DFT results

## polar AbA BcB configuration of parallel bilayer WSe2, at 8 GPa vertical pressure, sites listed from the bottom up, capitals for anions
r²SCAN+rVV10 results
remark: not checked against measurements
2D electron density lost by the bottom layer to the top layer: 4.82 ×10¹² cm⁻²

## polar AbA BcB configuration of parallel bilayer MoSe2, in-plane lattice strained +2% along both axes, site letters run upward, cations lowercase and anions uppercase
r²SCAN+rVV10 results
remark: not checked against measurements
2D electron density lost by the bottom layer to the top layer: 1.74 ×10¹² cm⁻²